Simulation summary

With HSE06@PBE, we obtain for Al(In) (q = 0) (4-fold site) in ordered InGa0.5Al0.5O3 (Cm) (30-atom host supercell) a calculated largest spacing between adjacent energy levels near the Fermi level of 3.286 eV and a calculated ε(lowest unoccupied) − ε(highest occupied) of 3.286 eV. With PBEsol+D3, we obtain for Tl substituting for Sr in SrSnNCl (R3m) (14.3% Tl) a calculated largest spacing between adjacent energy levels near the Fermi level of 1.046 eV and a calculated ε(lowest unoccupied) − ε(highest occupied) of 0.058 eV. Measurements on undoped AlSb (F-43m) find a band gap of 1.6 eV (300 K). Calculations on a neutral Sb vacancy in AlSb (F-43m) (32-atom cell) with GGA-PBEsol yield a calculated largest spacing between adjacent energy levels near the Fermi level of 0.558 eV and a calculated ε(lowest unoccupied) − ε(highest occupied) of 0.000 eV. With HSE06+D3(BJ), we obtain for Al(Si) (site 2 of 2) in ordered Ge1.5Si1.5N4 (C2) (1 of 6 replaced) a calculated largest spacing between adjacent energy levels near the Fermi level of 4.030 eV, a calculated ε(lowest unoccupied) − ε(highest occupied) of 0.000 eV, a total magnetization of the cell of 1 μ_B and a largest local spin magnetic moment μ_spin of 0.116 μ_B.